Calculated properties

According to GGA-PBEsol, Zn/RuO₂(110) (single adatom, bare surface) (unreacted with the surface) (remark: the same calculation in r2SCAN+rVV10 missed its lab check; the slab's magnetism may be an artefact) has an adatom adsorption energy vs. free atom, sign chosen so that positive means bound of 1.20 eV.
At the HSE06 (relaxed in HSE06) level, amorphous indium scandium oxide (In:Sc = 5:1 in atomic ratio) with interstitial hydrogen (averaged over sites) (remark: a learned potential made the glass; not checked against measurements; only 4 of 12 sites gave a value; in r2SCAN it would probably ionise first at most sites) shows a minimum barrier for a single hop converting M–H to hydroxyl, q = -1 of 1.02 eV.
According to r2SCAN+rVV10, a substrate-free ZrO₂ film with a thickness of 6 cation layers, cut parallel to the (111) plane of the polar Pca21 crystal (polar axis c, with 1 × (OH⁻ added on the positive face and H⁺ added on the negative face), doped with 1 Al for Zr and 1 interstitial H per 46 Å² cell, dopants in the outermost cation layer at the polarization's positive face) (remark: not checked against measurements) has a mean change on doping in the bond vectors of cation layer 1, counted from the polarization's positive face of 0.35 Å, a mean change on doping in the bond vectors of cation layer 2, counted from the polarization's positive face of 0.05 Å, a mean change on doping in the bond vectors of cation layer 3, counted from the polarization's positive face of 0.01 Å, a mean change on doping in the bond vectors of cation layer 4, counted from the polarization's positive face of 0.00 Å, a mean change on doping in the bond vectors of cation layer 5, counted from the polarization's positive face of 0.00 Å and a mean change on doping in the bond vectors of cation layer 6, counted from the polarization's positive face of 0.00 Å.
According to r²SCAN, the Hᵢ–Vac_Si complex in alpha-quartz silica [P3₂21] (net spin moment: 1 μB for charge -2, 0 μB for charge -3, metastable defect configuration for charge -3) (remark: one charge is never the lowest (negative U); an unsure charge correction; this method missed its lab check) has a trap level Et − Ev (2-/3-) of 4.53 eV and a trap depth Ec − Et (2-/3-) of 2.07 eV.